DFT results

According to r2SCAN+rVV10, antimony adatom on a free-standing trigonal-prismatic (2H) WSe2 monolayer has a most stable charge with Fermi level in mid gap of 0.00 e.

At the scalar-relativistic ωB97M-V level, the C + La system (two neutral atoms in free space) (state: lowest found, energy reference: free atoms) (remark: not checked against measurements) shows an interaction energy (1 Å apart) of 56.02 eV, an interaction energy (1.1 Å apart) of 32.63 eV, an interaction energy (1.2 Å apart) of 17.59 eV, an interaction energy (1.3 Å apart) of 8.201 eV, an interaction energy (1.4 Å apart) of 2.475 eV and an interaction energy (1.5 Å apart) of -0.985 eV.

According to HSE06-D3(BJ)//r2SCAN+rVV10, the reaction Ru(tmm)(CO)3 → Ru(tmm)(CO)2* + CO (Ru(tmm)(CO)3 = tricarbonyl(trimethylenemethane)ruthenium) at a full inhibitor layer of aniline (bound by aniline + OH* → C6H6N* + H2O; 4.2 per nm²) on amorphous HfO2 film surface with an areal OH density of 6.7/nm² (1.19 nm² surface unit cell) (remark: not checked against measurements; a surface atom is drawn up, over an unknown barrier; from a constrained structure, not a true saddle; one patch of a glass that a learned potential made) has a transition-state energy (relative to the separated reactants) of 3.20 eV, an activation barrier (from the adsorbed state) of 3.74 eV and a shift of the transition-state energy by the inhibitor (inhibited less uninhibited surface, each at its best site) of 2.49 eV.

According to r2SCAN+rVV10, H(ads) on amorphous SiO2, OH coverage 4.1 groups/nm² (adsorbate surface density 0.69 × 10¹⁸ m⁻²) (remark: one small patch, and a learned potential made the glass; the surface is metastable, as it has a lower form) has a deformation energy of the surface of 0.00 eV, an interaction energy of the deformed adsorbate and surface of -0.11 eV, a nonlocal dispersion term of the adsorption energy of -0.05 eV, a zero-point energy change on adsorption of 0.03 eV and a highest harmonic wavenumber of the adsorbate of 253 cm-1.